First-principles data

Formula  Symmetry  Theory  Remark  Mean electron effective mass [electron masses]
MnAuO3  P21/m  DFT-r2SCAN  not the ground state  1.31